formula & space group & case & method & cell volume per atom [Å3/atom] \\
\hline
ordered PbTe$_{0.5}$S$_{0.5}$ & R$\bar{3}$m & +1.5% biaxial strain in the (0001) plane & DFT (PBE) & 31.4 \\
WReTe$_4$ & P$\bar{6}$m2 & at 6 GPa & rev-vdW-DF2 & 22.7 \\
Zr$_3$NbC$_4$ & R$\bar{3}$m & +0.5% biaxial strain in the (0001) plane & DFT (PBE) & 12.7 \\
Ge3Si & R3m & +1.2% biaxial strain in the (11-20) plane & SevenNet-0 (machine-learned potential) & 22.9 \\
TiSnS$_3$Se & P3m1 & -4.5% biaxial strain in the (0001) plane & DFT-LDA & 19.2 \\
In$_4$NSb$_3$ & P$\bar{4}$m2 & - & WC & 29.1 \\
ordered Mg$_{0.4}$Zn$_{0.6}$O & Immm & at 4 GPa & MACE-MPA-0 (machine-learned potential) & 10.7 \\
ordered In$_{0.4}$Al$_{0.6}$As & R3m & +2% biaxial strain in the (0001) plane & PET-OMAD-S+D3(BJ) (machine-learned potential) & 24.9 \\
Ga$_6$AlP$_2$As$_5$ & Cm & +0.5% uniaxial strain along [100] & DFT (PBE) & 22.9 \\
HgZnSe2 & P3m1 & - & Stillinger-Weber (force field) & 25.3 \\
BaCdBiF & P4/nmm & - & DFT (PBE) & 27.7 \\
rock-salt SnAs & Fm$\bar{3}$m & - & PET-MAD-S 1.6 (machine-learned potential) & 23.9 \\